Calculated properties

According to PBEsol, RuNa2ClBr5 (space group I4mm) has an E_form of -0.94 eV per atom.
According to MS-PBEl, Sn3Fe4 (space group I4/mmm) (remark: doubtful: it includes the strain energy of another functional's geometry) has an E_form of 0.09 eV per atom.
According to r2SCAN, InAgIrMg (space group F-43m) has an E_form of -0.23 eV per atom.
According to rSCAN, RhZr2Mg (space group P4mm) (remark: doubtful: it includes the strain energy of another functional's geometry) has an E_form of -0.44 eV per atom.
At the PBEsol level, Mo2HfSi2C5 (space group R3m) shows an E_form of 0.24 eV per atom.
According to optB88-vdW, MoVZr (space group Imma) (remark: doubtful: it includes the strain energy of another functional's geometry) has an E_form of -0.12 eV per atom.
According to rSCAN, BiPdLa (space group F-43m) (remark: doubtful: it includes the strain energy of another functional's geometry) has an E_form of -1.10 eV per atom.
At the MACE-MPA-0+D3(BJ) (machine-learned potential) level, AuRb4I2Cl (space group P2/m) shows an E_form of -1.46 eV per atom.
According to r2SCAN, AlPd2La (space group R-3m) has an E_form of -0.91 eV per atom.
At the HSE06 level, OsLaGe3 (space group I4mm) shows an E_form of -0.59 eV per atom.
At the r2SCAN+D3(BJ) level, ZrHfCN (space group Pmn21) shows an E_form of -1.16 eV per atom.
At the r2SCAN level, BaNaSeF (space group P4/nmm) shows an E_form of -2.63 eV per atom.